Simulation summary

NbAgZn [Cmme] by r2SCAN meta-GGA => density 8.93 g/cm³, energy above competing phases 101 meV/atom, cohesive energy 3.60 eV/atom, states at Fermi level 0.66 per eV per atom
rhenium sulfide selenide (ReSeS) [P1̄, triclinic] by r2SCAN+rVV10 => density 8.34 g/cm³, energy above competing phases -2 meV/atom, cohesive energy 5.16 eV/atom
CaDyScO4 [Pnma] by r2SCAN meta-GGA => density 5.83 g/cm³, energy above competing phases 32 meV/atom
Fe₇O₁₂Zn₂ [I4₁/amd, tetragonal] by r2SCAN+U => density 5.21 g/cm³, energy above competing phases 6 meV/atom